Computed values

HSE06-D3(BJ) on r2SCAN+rVV10 geometries predicts that one O atom on free-standing monolayer 1H-WSe2 with two Se vacancies, one in each face and as close as they can be (where it lands) has a calculated gap between the highest occupied and lowest unoccupied states at Γ for a sheet supercell of 79 atoms of 1.75 eV. r2SCAN+rVV10 predicts that one O2 molecule on a free-standing h-BN monolayer with a four-atom, N-centred triangular pore, each of the 6 pore-edge atoms saturated by one H (at the transition state for passing through) has a calculated gap between the highest occupied and lowest unoccupied states at Γ for a sheet supercell of 74 atoms of 0.67 eV.